{"compound": "Sr2GeO4", "space_group": "Fddd", "system": "+1.6% uniaxial strain along [100], other dimensions held", "method": "rigid-ion Morse (force field)", "E_strain [meV per atom]": 1.499, "tension-positive uniaxial stress [GPa]": 1.776}
{"compound": "Sn2HfS4Se2", "space_group": "P-3m1", "method": "LDA", "median optical excitation energy [eV]": 4.219}
{"compound": "Sn2Cu2YCa", "space_group": "P-3m1", "method": "rev-vdW-DF2", "average DOS within approximately ±0.2 eV of the Fermi level [states/eV per atom]": 0.475}
{"compound": "Sc2Y2O", "space_group": "P4/mmm", "method": "LAK", "average DOS within approximately ±0.2 eV of the Fermi level [states/eV per atom]": 0.982}
{"compound": "Al3BP4", "space_group": "R3m", "method": "LDA", "remark": "doubtful: it includes the strain energy of another functional's geometry", "heat of formation [eV atom⁻¹]": -0.36}
{"compound": "TaAlO4", "space_group": "P21/c", "method": "r²SCAN", "mean bond length between the Al site and its 8 nearest neighbours [Å]": 2.204}
{"compound": "AgCuHgGeTe4", "space_group": "C2", "system": "C2 order", "method": "r²SCAN", "average DOS within approximately ±0.4 eV of the Fermi level [states/eV per atom]": 0.349}
{"compound": "Sc3RhCo2", "space_group": "I4/mmm", "system": "I4/mmm order with 67% unlike pairs", "method": "rMS-RPBEl", "spin polarization ratio near the Fermi energy [%]": 22.74, "largest atomic spin magnetic moment [μB]": 0.886}
{"compound": "Pb5CdSn2S8", "space_group": "Cm", "method": "r²SCAN", "mass per unit volume [g/cm^3]": 6.646, "mean nearest-neighbor separation [Å]": 2.773, "length of lattice vector a [Å]": 27.11, "length of lattice vector b [Å]": 4.164, "lattice parameter c [Å]": 7.297, "lattice parameter β (conventional cell) [°]": 94.96}
{"compound": "SnGe11", "space_group": "C222", "system": "(010) in-plane biaxial strain of -0.5%", "method": "r²SCAN", "length of lattice vector a [Å]": 5.725, "length of lattice vector b [Å]": 17.31, "lattice parameter c [Å]": 5.724, "mass per unit volume [g/cm^3]": 5.374, "mean nearest-neighbor separation [Å]": 2.471, "minimum first-shell distance around Ge [Å]": 2.455}
{"compound": "Ga7N3As4", "space_group": "R3m", "method": "BLYP", "average DOS within approximately ±0.4 eV of the Fermi level [states/eV per atom]": 0.069}
{"compound": "Al2NiCo", "space_group": "P4/mmm", "method": "LDA", "average DOS within approximately ±0.2 eV of the Fermi level [states/eV per atom]": 0.546, "mean Fermi velocity ⟨vF⟩ [10⁵ m/s]": 3.896}
{"compound": "CuNa5N2", "space_group": "I4/mmm", "system": "external pressure of 4 GPa", "method": "vdW-DF-C09", "average DOS within approximately ±0.2 eV of the Fermi level [states/eV per atom]": 0.356}
{"compound": "Pt3NiSr2Si4", "space_group": "P-4m2", "method": "r2SCAN+SOC", "average DOS within approximately ±0.2 eV of the Fermi level [states/eV per atom]": 0.472}
{"compound": "Ga3ZnNi4La2", "space_group": "P-4m2", "method": "PBEsol+DMFT", "calculated band-gap energy [eV]": 0.00}
{"compound": "PtPdTa6", "space_group": "Pm-3", "method": "TPSS", "average DOS within approximately ±0.2 eV of the Fermi level [states/eV per atom]": 1.069}